At the PBEsol + Boltzmann transport level, B2 NiAl (remark: the same calculation in r2SCAN missed its lab check) shows an EMFP at 295 K (ρλ product / phonon-limited resistivity) of 13.6 nm and a current-weighted mean electron scattering length λ_mfp at 295 K of 19.2 nm.
According to HSE06+rVV10 on r2SCAN+rVV10 geometries, one Ru adatom on 4% biaxially tensile-strained free-standing monolayer 1H-MoS2 with two S vacancies, one on each face, as near as they can be (remark: not checked against measurements; assumes that the spin changes freely; leaving the opening costs more) has an activation energy for penetration of the sheet from the site where it lands of 0.87 eV and a cross-layer diffusion barrier from the global-minimum site of 0.70 eV.